- gas-phase reaction CoCp(CO)2 + Si(OCH3)(OSiH3)3 → Co(CH3O)(CO)2 + Si(OSiH3)3(cyclo[CHCHCHCHCH]), second reactant: a molecular model of a methoxy group; surface modeled: silica: PW6B95-D3(BJ)//ωB97X-D3(BJ) (remark: not checked against measurements) enthalpy change from reactants to products at 298 K 224.6 kJ/mol
- a-Ga-Zn-O (cation ratio Ga:Zn = 2:1), O atom (bonded to 2 Ga and 2 Zn; 3.07 Å from the defect) at an O vacancy (charge 0; the missing O was bonded to 2 Ga and 1 Zn; nearest metals Zn at 1.3 Å, Ga at 1.6 Å, Ga at 2.8 Å, Ga at 3.2 Å and Ga at 3.5 Å): LAK on r2SCAN geometries (remark: such values missed their lab check; a learned potential made the glass; includes a lasting rearrangement of the glass) ¹⁷O QCC (C_Q) -3.69 MHz
- hydrogen interstitial near the interface between orthorhombic HfO$_{2}$(100) and amorphous SiO$_{2}$, 6.1 Å into the orthorhombic HfO2 from interface 2, bonded to 1 O at charge +1, bonded to 2 Hf at charge -1: HISS (remark: one site in one model; shallow levels aren't counted; its depth differs with its charge) q$_{stable}$ at E$_{F}$ = E$_{VBM}$ of orthorhombic HfO$_{2}$ 1 e, lowest-energy charge state with the Fermi level at the conduction-band minimum of orthorhombic HfO$_{2}$ -1 e
- amorphous multicomponent oxide with In, Ga and Zn cations in a mole ratio of 3:1:1, metal with a share of the trapped electrons at interstitial H (charge -1; with two electrons trapped on metals): r2SCAN ΔSCF (remark: not checked against measurements; a learned potential made the glass; most sites may ionize in a larger cell; some sites aren't minima in HSE06; most sites include a lasting rearrangement of the glass; most sites are probably less stable than at charge +1) 1σ of the In 3d CLS (N = 38 sites with In as that atom) 0.25 eV